Ge2SiN4 [Cc], -1.5% (100) biaxial strain by PET-MAD-S 1.6 (machine-learned potential) => energy relative to the unstrained cell 6.796 meV/atom, mean in-plane stress, positive in tension -6.850 GPa
Si2CGe [I-42d], (001) in-plane biaxial strain of +2%, no out-of-plane cell relaxation by r²SCAN => mean distance to the nearest neighbour 2.077 Å, shortest distance from C to its first shell of neighbours 1.975 Å, longest distance from C to its first shell of neighbours 1.975 Å